First-principles data

| Compound | Case | Theory | Remark | Result |
|---|---|---|---|---|
| the reaction Ru(PhEt)* + O* → Ru* + cyclo[C(CH2CH3)(O)CHCHCHCHCH]* on Ru(0001) | PhEt: ethylbenzene | r2SCAN+rVV10//rev-vdW-DF2 | this method puts whole depositions too far uphill | reaction energy (each species adsorbed separately) 1.08 eV |
| H-covered 4H-SiC(0001) with bilayer steps, apart from the reacting sites | reaction H2(g) + Cl* → H* + HCl(g) (exchange with a surface group; the two bonds swap partners) at a surface C atom at a step's edge, co-adsorbed H on an adjacent C, slab supercell with 2.62 nm² surface area per side | transition-state theory on RPBE//r2SCAN+rVV10 | not checked against measurements; other bonds change too | log10 of the rate of crossing the barrier in s⁻¹ (from the gas at 1 Torr, per free site, 1100 °C) -3.9; log10 of the rate of crossing the barrier in s⁻¹ (from the gas at 1 Torr, per free site, 1350 °C) -2.4; log10 of the rate of crossing the barrier in s⁻¹ (from the gas at 1 Torr, per free site, 1600 °C) -1.4 |
| breaking of the Ga-Sb bond in a cluster model of GaSb, GaCl2(H2O)-SbH2, on reaction with H3PO4 in the aqueous phase | extra explicit H2O: 3, etchant: 1 mol/L, pathway: direct, no adduct | ωB97M-V/SMD//B3LYP-D4 | this method missed its lab check; the change with temperature is unreliable; a lower path may exist; the metal has fewer neighbors than in many solids, so may react far more easily than its film; the metal may hold too few waters; ωB97M-V's barriers on metals are below measured ones | Gibbs energy barrier at 80 °C (largest rise from the reactants or any minimum reached first, even off the path) 121.3 kJ/mol; log10 of the Eyring rate per bond in s⁻¹ (80 °C, 1 mol/L of etchant) -5.1; Gibbs energy barrier at 160 °C (largest rise from the reactants or any minimum reached first, even off the path) 136.8 kJ/mol; log10 of the Eyring rate per bond in s⁻¹ (160 °C, 1 mol/L of etchant) -3.5 |
| (101)-oriented α-cristobalite SiO2 with a single-silanol surface concentration of 4.9 × 10¹⁴ cm⁻² | O atom (in C8H11O2Si; bonded to C and Si; accepting an H bond from O; one of 2 alike) of the adsorbed product of the step O-H* + SiPh(OMe)3 → O-SiPh(OMe)2* + MeOH, areal coverage of 0.61 per square nanometer | PBEsol ΔSCF on r2SCAN+rVV10 geometries | its lab check passed, but had no case like this; the product may have lower forms | core-level O 1s binding energy (from the vacuum level of the adsorbate-free surface, calibrated to one measured line) 538.35 eV; core-level O 1s binding-energy shift (relative to the substrate's own line) 0.41 eV |
| GaAs (F-43m) at a substitutional Si doping level of 8.1×10²⁰ cm⁻³ (Ga-site dopant fraction x = 3.7%) | regular array of uncharged dopant atoms, r2SCAN-optimized cell of the undoped host, site point group -43m | r²SCAN | not checked against measurements | mean nearest-neighbor distance of Si 2.405 Å; displacement of Si from the lattice site 0.00 Å; mean nearest-neighbor distance of the replaced atom in the undoped host 2.454 Å |
| h-boron nitride | boron vacancy defect, at the measured lattice, charge -2, spin 1/2, about Cs symmetry, nucleus: B with 3 N at 1.40 to 1.49 Å, 1.4 Å from the atom with the most spin, mean of 2 alike | HSE06 | in a test radical the isotropic part was over 25% off the all-electron value | principal ¹¹B hyperfine value (smallest in size) 3.49 MHz; principal ¹¹B hyperfine value (middle in size) 5.91 MHz; principal ¹¹B hyperfine value (largest in size) 19.9 MHz; core-polarization part of the isotropic ¹¹B hyperfine coupling 0.21 MHz |
| NH3 on Al-terminated gamma-TiAl(110) | - | rev-vdW-DF2 | this method missed its lab check on binding energies | harmonic free energy of adsorption at 10 Pa (200 °C) 0.22 eV; harmonic free energy of adsorption at 10 Pa (300 °C) 0.43 eV; harmonic free energy of adsorption at 10 Pa (400 °C) 0.64 eV |
| amorphous InGaZnO4 generated with a cooling rate of 270 K/ps | Zn atom (bonded to 4 O; 3.94 Å from the defect) at an O vacancy (charge 0; the missing O was bonded to 1 In, 1 Ga and 2 Zn; nearest metals Ga at 1.7 Å, In at 1.8 Å, Zn at 2.5 Å, Zn at 2.6 Å and Ga at 3.4 Å) | r²SCAN | such values missed their lab check; a learned potential made the glass | quadrupole coupling C_Q of ⁶⁷Zn -24.8 MHz; field-gradient asymmetry η 0.71 |
| reaction of [Fe(H2O)6]³⁺ with C3H3NS in water to yield [Fe(C3H3NS)(H2O)5]³⁺ and H2O | ligand, in any protonation state: thiazole | PBE0-D3(BJ)/SMD//B3LYP-D4 with no outer waters | the same calculation in ωB97M-V/SMD missed its lab check; the method's mean absolute error on like measurements is 8.8 log units | log10 of the binding constant at 25 °C 2.0 |
| C at the Ir(111)/N-terminated wurtzite AlN(000-1) coincidence interface | 0.77 nm² of interface per solute atom, surface cell ratio 4:3, relative rotation 30°, residual AlN strain 1% / 1% | PBEsol | the same calculation in r2SCAN missed its lab check; an idealized interface, with no sites tried inside the AlN; includes a transfer of charge that parted faces wouldn't have | Rice-Wang change in the work of separation per solute atom (negative if embrittling) (solute on the AlN fracture surface) -2.90 eV |
| m-hafnium oxide | complex formed by the oxygen self-interstitial and the oxygen self-interstitial, charge -1, spin 1/2, about C1 symmetry, nucleus: O with 2 O at 2.01 to 2.27 Å and 3 Hf at 2.09 to 2.36 Å, part of the defect and with the most spin | PBEsol on HSE06 geometries | this charge is never the stable one | isotropic ¹⁷O hyperfine coupling a -37.2 MHz; axial ¹⁷O hyperfine coupling b (A∥ = a + 2b) -81.4 MHz; quadrupole coupling eQVzz/h of ¹⁷O -6.63 MHz; net spin on the atom (in its Voronoi cell) 0.506 electrons |
| interstitial O in amorphous In-Ga-Zn oxide (In:Ga:Zn = 1:2:1) | at a site where it rests at charge 0 as a peroxide ion, with O bonded to Ga at 1.89 Å, Zn at 2.09 Å, and O bonded to Zn at 2.03 Å, In at 2.16 Å | HISS | a learned potential made the glass; not checked against measurements, and a related check on crystals missed; a single hole may be bound too weakly; one site in one model; a lower form of another sort isn't counted | transition level below conduction band (0/-1) 0.53 eV; transition level below conduction band (-1/-2) 2.46 eV; transition level above valence band (0/-1) 3.27 eV; transition level above valence band (-1/-2) 1.34 eV |